[r²SCAN+rVV10] tetragonal cadmium indium iodide CdIn4I6 (space group #128): theoretical minimum direct band gap = 1.70 eV
[DFT-r2SCAN] tetragonal RbIn4 intermetallic (space group #139): E_form = -0.24 eV/atom
[DFT-r2SCAN] hexagonal lithium orthovanadate (space group #186): magnetic moment per atom = 0.00 Bohr magnetons per atom
[r²SCAN+rVV10] rhombohedral yttrium tungsten oxide Y6WO12 (space group #148): magnetic moment per atom = 0.00 Bohr magnetons per atom
[DFT-r2SCAN] hexagonal magnesium indium nitride Mg2InN (space group #194): density ρ = 4.34 g cm⁻³, energy above the convex hull of competing phases = 52 meV atom⁻¹, cohesive energy = 3.22 eV/atom, electronic DOS g(E_F) = 0.26 per eV per atom
[DFT-r2SCAN] cubic scandium iridium phosphide Sc2Ir6P (space group #225): density ρ = 15.19 g cm⁻³, energy above the convex hull of competing phases = 40 meV atom⁻¹, cohesive energy = 6.77 eV/atom, electronic DOS g(E_F) = 0.42 per eV per atom
[DFT-r2SCAN] monoclinic NbTe2 (space group C2/m): magnetic moment per atom = 0.00 Bohr magnetons per atom
[DFT (LDA)] monoclinic FMoO3Rb (space group #10): cell volume per atom = 16.0 Å³ per atom